DFT results

formula; method; shortest bond from adsorbate Mo to surface Mo [Å]; shortest interfacial P–Mo bond, adsorbate P to surface Mo [Å]; shortest interfacial F–Mo bond, adsorbate F to surface Mo [Å]; longest Mo–P bond in the adsorbed species [Å]; longest F–P bond in the adsorbed species [Å]
Mo(PF2)(PF3)3 adsorbed on Mo(110); rev-vdW-DF2; 2.68; 2.37; 2.32; 2.42; 1.72